formula  case  theory  remark  result
SiH2OC(CH3)(CHC(CH3)(O))* → SiHOC(CH3)(CHC(CH3)(O))* + H* on Co(0001)  -  optB88-vdW//rev-vdW-DF2  the same calculation in rev-vdW-DF2 missed its lab check; the barrier may be far too high, as the path may not begin at the reactant's lowest pose  E_TS − E_IS, with the adsorbed reactant as initial state 0.22 eV
reaction RuCp2* → Ru(Cp)* + (Cp)* on Ru(10-15) precovered with 8.9 NH per nm²  1.69 nm² cell  optB88-vdW//rev-vdW-DF2  the same calculation in rev-vdW-DF2 missed its lab check on clean surfaces' barriers  E_TS − E_IS, with the adsorbed reactant as initial state 1.67 eV; energy of the activated complex relative to the reactant in the gas phase 0.65 eV